Simulation summary

ordered Ga0.125Al0.875N (Cm), Pd_Al center, an ordered alloy, on the 2a site with 4 N neighbours at a mean 1.90 Å
functional: r²SCAN with HSE06 band edges
zero phonon line (hole capture at charge -1): 2.69 eV
relaxation energy (hole capture at charge -1): 0.48 eV
mean phonon energy (hole capture at charge -1): 77 meV
lower bound on the Huang Rhys factor (hole capture at charge -1): 6.2
classical barrier to nonradiative capture (hole capture at charge -1): 2.58 eV
emission width at 300 K (hole capture at charge -1): 0.47 eV

gas-phase reaction ReF6 + H2O2 → Re(OOH)F5 + HF
functional: ωB97X-D3(BJ)
reaction entropy at 298 K and 1 bar: -11.0 J/(mol K)
zero-point contribution to the reaction enthalpy: -2.3 kJ/mol

fluorinated anatase TiO2 (101) surface bearing 5.2 terminal F/nm² and 5.2 bridging F/nm², after 5.2 O/nm² were each substituted by 2 F, removal of one surface atom as TiF4(g), 1.16 nm² cell
functional: HSE06//r²SCAN+rVV10
remark: not checked against measurements; a rebuilt layer, which a real surface needn't reach; an upper bound
removal energy (at the easiest site found, with any ligands taken from the surface): 2.88 eV

CoFe (Pm-3m), in tension along [111], other stresses relaxed
functional: DFT (PBEsol)
remark: past the first instability in PBEsol
true tensile stress (at 20% tensile strain): 29.8 GPa
true tensile stress (at 22.5% tensile strain): 30.4 GPa
true tensile stress (at 25% tensile strain): 30.7 GPa
true tensile stress (at 27.5% tensile strain): 30.7 GPa
true tensile stress (at 30% tensile strain): 30.6 GPa
true tensile stress (at 32.5% tensile strain): 30.3 GPa

solid Sr(C14H23)2(thf) (C14H23 has SMILES CC(C)c1cc(C(C)C)c(C(C)C)[cH-]1), molecular crystal, space group C2/c, 2 formula units per primitive cell
functional: r²SCAN+rVV10//rev-vdW-DF2
remark: the same calculation in rev-vdW-DF2 missed its lab check on differences between like compounds; melting and decomposition are ignored
log10 of the vapor pressure in Pa (25 °C): -12.0
log10 of the vapor pressure in Pa (200 °C): -0.3
log10 of the vapor pressure in Pa (250 °C): 1.6
log10 of the vapor pressure in Pa (300 °C): 3.2
sublimation temperature at a vapor pressure of 1 Torr: 539 K

amorphous oxide with a metal composition of In:Ga:Zn = 2:1:3, Zn atom (bonded to 4 O; 3.33 Å from the defect) at an O vacancy holding two H (charge 0; as two H on metals; the missing O was bonded to 4 In; nearest metals In at 2.2 Å, In at 2.3 Å, In at 2.4 Å, In at 2.8 Å and Zn at 3.0 Å)
functional: r2SCAN meta-GGA
remark: such values missed their lab check; a learned potential made the glass
quadrupole coupling C_Q of ⁶⁷Zn: 19.1 MHz
field-gradient asymmetry η: 0.75

a-InZnO (In:Zn = 1:1), Zn atom (bonded to 4 O and 1 H; to 4 O without the defect; 1.83 Å from the defect) at interstitial H (charge -1; as H on metal; nearest metals Zn at 1.7 Å, Zn at 1.8 Å, Zn at 2.8 Å, Zn at 3.1 Å and In at 3.5 Å)
functional: HSE06 on r²SCAN geometries
remark: such values missed their lab check; a learned potential made the glass; usually not the lowest form at this charge
quadrupole coupling C_Q of ⁶⁷Zn: -5.2 MHz

rutile SnO2 (P4_2/mnm), Zn_Sn-Ta_Sn pair, in its lowest form at each charge
functional: HSE06 hybrid DFT
remark: the supercell may bias an open shell's anisotropy; not checked against measurements
transition level above the valence band top at a hydrostatic volume change of -1.5% (+1/0): 0.425 eV
transition level above the valence band top at a hydrostatic volume change of +1.5% (+1/0): 0.454 eV
transition level above the valence band top at -2% biaxial strain in the (001) plane (+1/0): 0.466 eV
transition level above the valence band top at +2% biaxial strain in the (001) plane (+1/0): 0.429 eV
transition level above the valence band top at -1% strain under uniaxial stress along [100] in the most favourable orientation (+1/0): 0.447 eV
transition level above the valence band top at +1% strain under uniaxial stress along [100] in the most favourable orientation (+1/0): 0.445 eV